{"compound": "amorphous In-Ga-Zn oxide (In:Ga:Zn = 2:1:2)", "system": "Ga atom (bonded to 4 O; 3.90 Å from the defect) at an O vacancy (charge 0; the missing O was bonded to 1 In, 1 Ga and 2 Zn; nearest metals Zn at 1.5 Å, Ga at 1.7 Å, In at 1.9 Å, Zn at 2.6 Å and Zn at 3.6 Å)", "method": "DFT-r2SCAN", "remark": "not checked against measurements; a learned potential made the glass; with the core hole its sign may differ", "Ga 1s BE shift (initial state only) vs. mean Ga BE of the defect-free film [eV]": -0.07, "initial-state Ga 1s core-level binding energy shift relative to the same atom in the defect-free structure [eV]": -0.06}
{"compound": "amorphous In-Ga-Zn oxide (In:Ga:Zn = 1:3:2)", "system": "Ga atom (with a share of the trapped electrons; neighbours O at 1.89, 1.92 and 1.94 Å; nearest metal Zn at 2.38 Å; 3.25 Å from the defect) at interstitial H (charge -1; as a hydroxyl; nearest metals Zn at 2.4 Å, Zn at 2.5 Å, Ga at 2.5 Å, Zn at 2.8 Å and In at 3.1 Å)", "method": "DFT-r2SCAN", "remark": "not checked against measurements; a learned potential made the glass; metals trap two of the electrons, and in HSE06 such forms are almost never as stable as charge +1; includes a lasting rearrangement of the glass; without the cell's charged background, about 0.2 eV higher per unit of positive charge; with the core hole its sign may differ", "Ga 1s BE shift (initial state only) vs. mean Ga BE of the defect-free film [eV]": -0.34, "initial-state Ga 1s core-level binding energy shift relative to the same atom in the defect-free structure [eV]": -0.47}
{"compound": "glassy InGaZnO₄", "system": "Ga atom (bonded to 4 O; 3.61 Å from the defect) at an O vacancy (charge 0; the missing O was bonded to 2 In, 1 Ga and 1 Zn; nearest metals In at 1.9 Å, Zn at 2.0 Å, Ga at 2.0 Å, In at 2.1 Å and Zn at 3.3 Å)", "method": "DFT-r2SCAN", "remark": "not checked against measurements; a learned potential made the glass; with the core hole its sign may differ", "Ga 1s BE shift (initial state only) vs. mean Ga BE of the defect-free film [eV]": -0.16, "initial-state Ga 1s core-level binding energy shift relative to the same atom in the defect-free structure [eV]": -0.04}
{"compound": "a-InGaO (In:Ga = 1:5)", "system": "Ga atom (bonded to 5 O; 3.69 Å from the defect) at an O vacancy (charge 0; the missing O was bonded to 3 Ga; nearest metals Ga at 1.5 Å, Ga at 1.8 Å, Ga at 2.1 Å, Ga at 3.2 Å and Ga at 3.5 Å)", "method": "DFT-r2SCAN", "remark": "not checked against measurements; a learned potential made the glass; with the core hole its sign may differ", "Ga 1s BE shift (initial state only) vs. mean Ga BE of the defect-free film [eV]": -0.20, "initial-state Ga 1s core-level binding energy shift relative to the same atom in the defect-free structure [eV]": -0.06}